crystal  symmetry  case  functional  remark  result
IGZO (ZnInGaO4)  R3m, no. 160  Na_{In}, ordered structure, charge state -2, phonon-carrier scattering neglected, defect concentration 1×10²⁰ cm⁻³, directionally averaged  HSE06 (partly with r2SCAN force constants) + T-matrix and Boltzmann transport  the same calculation in r2SCAN missed its lab check on dopants that give free carriers; the defect's scattering is probably a little low; the change in the bonds probably reaches beyond the atoms calculated; the real, disordered material conducts heat much less well  lattice thermal conductivity at 300 K with a boundary scattering length of 20 nm 5.23 W m-1 K-1; lattice thermal conductivity at 300 K with a boundary scattering length of 100 nm 9.06 W m-1 K-1; lattice thermal conductivity at 300 K with a boundary scattering length of 1000 nm 15.2 W m-1 K-1
wurtzite AlN  P63mc  In on Al's site, neutral, 1e20 defects/cm³, averaged over directions  PBEsol (partly with r2SCAN force constants) + T-matrix and Boltzmann transport  the same calculation in r2SCAN missed its lab check  lattice thermal conductivity at 300 K with a boundary scattering length of 20 nm 28.9 W m-1 K-1; lattice thermal conductivity at 300 K with a boundary scattering length of 100 nm 59.6 W m-1 K-1; lattice thermal conductivity at 300 K with a boundary scattering length of 1000 nm 90.6 W m-1 K-1
3C-carborundum  -  Ta_{Si}, defects of charge +1 at 1 × 10²⁰ cm⁻³, no scattering by free electrons or holes  r2SCAN + T-matrix and Boltzmann transport  this method missed its lab check on dopants that give free carriers; the defect's scattering is probably a little low  lattice thermal conductivity at 300 K with a boundary scattering length of 20 nm 29.9 W m-1 K-1; lattice thermal conductivity at 300 K with a boundary scattering length of 100 nm 63.0 W m-1 K-1; lattice thermal conductivity at 300 K with a boundary scattering length of 1000 nm 93.3 W m-1 K-1
wurtzite GaN  P63mc  Br on N's site, charge +2, no free-carrier scattering, 1e20 defects/cm³  PBEsol (partly with r2SCAN force constants) + T-matrix and Boltzmann transport  the same calculation in r2SCAN missed its lab check on dopants that give free carriers; the defect's scattering is probably a little low  300 K lattice thermal conductivity k⊥c 93.8 W m-1 K-1; lattice contribution to the thermal conductivity in the c direction at 300 K 91.1 W m-1 K-1
wurtzite beryllium monoxide  -  Ge_{Be}, q = +2, without phonon-carrier scattering, orientational average  r2SCAN + T-matrix and Boltzmann transport  this method missed its lab check on dopants that give free carriers; the defect's scattering is probably a little low  κ_lat(300 K) at a defect concentration of 1×10¹⁷ cm⁻³ 353 W m-1 K-1; phonon heat conductivity for 1 × 10¹⁸ defects per cubic centimetre at 300 K 346 W m-1 K-1; κph (T = 300 K, n_def = 1 × 10¹⁹ cm⁻³) 298 W m-1 K-1; lattice heat conductivity for 1 × 10²⁰ defects per cubic centimetre at 300 K 148 W m-1 K-1; lattice thermal conductivity at 300 K for a defect concentration of 1 × 10²¹ cm⁻³ 39.7 W m-1 K-1
magnesium monoxide (MgO)  Fm-3m, no. 225  C_{i}, charge q = 0, 2S = 2, n_def = 1×10²⁰ cm⁻³  HSE06 (partly with r2SCAN force constants) + T-matrix and Boltzmann transport  the same calculation in r2SCAN missed its lab check; leaves out scattering by the defect's spin or reorientation  lattice thermal conductivity at 300 K with a boundary scattering length of 20 nm 15.4 W m-1 K-1; lattice thermal conductivity at 300 K with a boundary scattering length of 100 nm 23.5 W m-1 K-1; lattice thermal conductivity at 300 K with a boundary scattering length of 1000 nm 31.6 W m-1 K-1
cubic diamond (carbon)  -  Pd_{C}, -1 charge state with 3 unpaired e⁻, excluding scattering by free carriers  HSE06 (partly with r2SCAN force constants) + T-matrix and Boltzmann transport  the same calculation in r2SCAN missed its lab check on dopants that give free carriers; leaves out scattering by the defect's spin or reorientation; rough, as it's largely extrapolated to long waves; from a small supercell, whose images affect the defect strongly  lattice thermal conductivity at 300 K for a defect concentration of 1 × 10²¹ cm⁻³ 132 W m-1 K-1
zincblende gallium monophosphide  F-43m, no. 216  Si_{P}, q = -1, without phonon-carrier scattering  PBEsol (partly with r2SCAN force constants) + T-matrix and Boltzmann transport  the same calculation in r2SCAN missed its lab check on dopants that give free carriers; the defect's scattering is probably a little low  κ_lat(300 K) at a defect concentration of 1×10¹⁷ cm⁻³ 96.9 W m-1 K-1; phonon heat conductivity for 1 × 10¹⁸ defects per cubic centimetre at 300 K 96.7 W m-1 K-1; κph (T = 300 K, n_def = 1 × 10¹⁹ cm⁻³) 94.5 W m-1 K-1; lattice heat conductivity for 1 × 10²⁰ defects per cubic centimetre at 300 K 80.0 W m-1 K-1; lattice thermal conductivity at 300 K for a defect concentration of 1 × 10²¹ cm⁻³ 45.5 W m-1 K-1
β-trisilicon tetranitride  P6_3/m, no. 176  B_{N}, N(2c) site on the threefold axis, neutral, off-center B, defect concentration 1 × 10²⁰ cm⁻³, directionally averaged  PBEsol (partly with r2SCAN force constants) + T-matrix and Boltzmann transport  the same calculation in r2SCAN missed its lab check; this method makes the pure crystal's conductivity far too high  κ_lat at 300 K with the defects modeled as pure mass disorder 161 W m-1 K-1; phonon thermal conductivity at 300 K with defect-induced force-constant changes but no mass difference 107 W m-1 K-1
ZB gallium monoarsenide  -  Ru_{Ga}, q = +1, without phonon-carrier scattering  HSE06 (partly with r2SCAN force constants) + T-matrix and Boltzmann transport  the same calculation in r2SCAN missed its lab check on dopants that give free carriers; the defect's scattering is probably a little low; from a small supercell, whose images affect the defect strongly  κ_lat(300 K) at a defect concentration of 1×10¹⁷ cm⁻³ 46.2 W m-1 K-1; phonon heat conductivity for 1 × 10¹⁸ defects per cubic centimetre at 300 K 46.1 W m-1 K-1; κph (T = 300 K, n_def = 1 × 10¹⁹ cm⁻³) 45.1 W m-1 K-1; lattice heat conductivity for 1 × 10²⁰ defects per cubic centimetre at 300 K 38.2 W m-1 K-1; lattice thermal conductivity at 300 K for a defect concentration of 1 × 10²¹ cm⁻³ 21.5 W m-1 K-1
zincblende Ge0.5Si0.5  -  Bi_{Si}, ordered model, q = +1, without phonon-carrier scattering  r2SCAN + T-matrix and Boltzmann transport  this method missed its lab check on dopants that give free carriers; the real, disordered material conducts heat much less well  κ_lat(300 K) at a defect concentration of 1×10¹⁷ cm⁻³ 124 W m-1 K-1; phonon heat conductivity for 1 × 10¹⁸ defects per cubic centimetre at 300 K 110 W m-1 K-1; κph (T = 300 K, n_def = 1 × 10¹⁹ cm⁻³) 80.9 W m-1 K-1; lattice heat conductivity for 1 × 10²⁰ defects per cubic centimetre at 300 K 38.5 W m-1 K-1; lattice thermal conductivity at 300 K for a defect concentration of 1 × 10²¹ cm⁻³ 12.2 W m-1 K-1
bixbyite In2O3  Ia-3  Sn on In's site, S6-symmetric In site, charge +1, no free-carrier scattering  PBEsol (partly with r2SCAN force constants) + T-matrix and Boltzmann transport  the same calculation in r2SCAN missed its lab check on dopants that give free carriers; the defect's scattering is probably a little low  κ_lat(300 K) at a defect concentration of 1×10¹⁷ cm⁻³ 12.8 W m-1 K-1; phonon heat conductivity for 1 × 10¹⁸ defects per cubic centimetre at 300 K 12.8 W m-1 K-1; κph (T = 300 K, n_def = 1 × 10¹⁹ cm⁻³) 12.8 W m-1 K-1; lattice heat conductivity for 1 × 10²⁰ defects per cubic centimetre at 300 K 12.6 W m-1 K-1; lattice thermal conductivity at 300 K for a defect concentration of 1 × 10²¹ cm⁻³ 11.5 W m-1 K-1